{"formula": "plumbic oxide (PbO2)", "sg": "No. 87", "xc": "r2SCAN meta-GGA", "mean surface energy of the equilibrium shape [J/m²]": 0.53, "share of the equilibrium shape on its main form of face [%]": 58, "flatness of the equilibrium shape": 1, "elongation of the equilibrium shape": 1.38, "sphericity of the equilibrium shape": 0.88, "formation energy of a 5 nm particle [eV per atom]": -0.808}
{"formula": "TiSi2", "sg": "I41/amd", "case": "(112) surface", "xc": "r2SCAN meta-GGA", "surface energy [J/m²]": 1.68}
{"formula": "C2 F33 N2 O1 P5", "sg": "No. 160", "xc": "r2SCAN meta-GGA", "electronic permittivity by r2SCAN": 1.78}
{"formula": "Ca1 La1 Te2", "sg": "No. 123", "xc": "r²SCAN+rVV10", "density [g/cm³]": 5.47, "energy above competing phases [meV/atom]": 36, "cohesive energy [eV/atom]": 4.71, "states at Fermi level [per eV per atom]": 0.37}